Computed values

According to BEEF-vdW, In_Sn (site 1 of 2) in ordered PbSn2S1.5Se1.5 (space group P2/m) (site fraction 1/8) (remark: doubtful: it includes the strain energy of another functional's geometry) has a substitution energy of 0.3 eV.
According to MS1, NiAuAgIn2 (space group P3m1) has a density of states within about 0.2 eV of the Fermi level of 0.469 states/eV per atom.
According to PET-OMAD-S (machine-learned potential), Ti2TaSi5Ge (space group P1) has a shear modulus (Hill average) of 104.9 GPa, a Young's modulus (Hill average) of 254.6 GPa, a highest zone-centre vibration of the computed cell of 379.9 cm⁻¹, an energy of mixing from Ti2TaGe6 and Ti2TaSi6 in the C222 structure of 6.199 meV/atom, a Poisson's ratio (Hill average) of 0.214 and a longitudinal speed of sound in a polycrystal of 6.737 km/s.
At the vdW-DF-C09 level, Hf_Cu in chalcopyrite copper gallium selenide (site fraction 1/8) (remark: doubtful: it includes the strain energy of another functional's geometry) shows a substitution energy of 1.3 eV.